DFT results

[PET-OMAD-S (machine-learned potential)] cubic RuAgO3 [Fd-3m], [111] axis strained by +1.5%, remaining dimensions unchanged: energy relative to the unstrained structure = 2.028 meV per atom, uniaxial stress (tension positive) = 3.423 GPa
[PET-MAD-S 1.6 (machine-learned potential)] YAl3N4 [Cmmm]: mean atomic volume = 9.9 A^3/atom
[GGA-PBEsol] triclinic TaNb3P4 [P1], chemically ordered, Cm: lattice parameter a = 4.686 Å, unit-cell edge length b = 4.686 Å, lattice constant c = 6.128 Å, mass density = 7.791 g/cc, ⟨d_NN⟩ = 2.517 Å
[PBE+D3(BJ)] trigonal VW2MoS8 [P3m1], 1 GPa: density of states within about 0.4 eV of the Fermi energy = 0.156 states/eV per atom, spin polarisation of the electronic states near the Fermi level = -23.05 %, maximum local spin moment = 0.689 Bohr magnetons
[GGA-PBE] rutile hafnia [P42/mnm], 12 GPa: lowest optical phonon frequency at Γ (imaginary shown as negative) = 65.44 cm⁻¹, orientationally averaged electronic relative permittivity ε_r,∞ = 4.647 [measured: HfO2 (phase not stated) at ambient pressure: electronic permittivity 4 (refractive index squared)]
[PET-OMat-S (machine-learned potential)] ZrTi3O8 [C222], +1.2% biaxial strain in the (100) plane: energy relative to the unstrained structure = 2.150 meV per atom, mean in-plane stress (negative in compression) = 2.295 GPa
[GGA-PBE] La2MnNiO6 [Fm-3m]: ΔH_f = -2.41 eV per atom
[GGA-PBEsol] orthorhombic FePt2Ni9 [Cmmm], +4.5% biaxial strain parallel to (001): density of states within about 0.4 eV of the Fermi energy = 1.342 states/eV per atom, spin polarisation of the electronic states near the Fermi level = -59.42 %, maximum local spin moment = 2.974 Bohr magnetons
[PBE+D3(BJ)] tetragonal tungsten diarsenide (WAs2) [I4/mmm]: density of states within about 0.2 eV of the Fermi energy = 0.613 states/eV per atom
[r²SCAN] trigonal SnGe6C [P3m1], uniaxially strained by +1% along [0001]: mean strain normal to the load axis = -0.132 %
[GGA-PBE] rhombohedral ScSb2FeO6 [R3m]: net magnetization = 0.50 μ_B/atom
[LDA] monoclinic AgCuS2 [P21/c]: density of states within about 0.2 eV of the Fermi energy = 0.388 states/eV per atom
[optB88-vdW] monoclinic Ba2Sc4HfZrO12 [Pm], 8 GPa: computed band-gap energy = 3.40 eV
[PBEsol+D3] CdZnSe2 [R3m]: lowest optical phonon frequency at Γ (imaginary shown as negative) = 37.69 cm⁻¹
[GGA-PBEsol] tetragonal Fe5Co2Pt2Ni [P4/mmm], uniaxially strained by -2% along [110]: net magnetization = 1.80 μ_B/atom
[PET-OMat-S (machine-learned potential)] trigonal Hg2STe [P3m1], uniaxially strained by -1% along [0001]: mean atomic volume = 31.8 A^3/atom